Calculated properties

SrAg in #123; DFT (PBEsol) (remark: doubtful: the cell and its end members may not have kept one structure); mixing energy relative to Sr and Ag in the Fm3̄m structure: -222.8 meV per atom